- orthorhombic MgLa2Co2 [Immm], (010) facet, 8.6 Å film: DFT (PBEsol) surface energy 1.04 J/m2
- Ru2PtAg [R3m], (11-20) surface, 6.8 Å film: r2SCAN+SOC (remark: doubtful: it includes the strain energy of another functional's geometry) surface energy 2.24 J/m2